Within r2SCAN molecular dynamics, the recoil ejection of H2O from the surface of amorphous HfO2 with 6.7 OH per nm², then modified (added HF: 6.7 per nm²) (kick along the outward normal to the group H2O as a whole, which has no covalent bonds to the surface and whose H is outermost, 1.19 nm² cell at 0 K) (remark: not checked against measurements; a learned potential made the glass) is found to have an estimated residual outward kinetic energy of H2O after escape, for a recoil energy of 1.073 eV of 0.08 eV and an estimated residual outward kinetic energy of H2O after escape, for a recoil energy of 1.788 eV of 0.81 eV.